DFT results

ordered CaZnSe0.5Te1.5 (space group No. 8) was studied in r2SCAN, where its average distance from the Ca site to its 4 nearest neighbors equals 3.074 angstrom.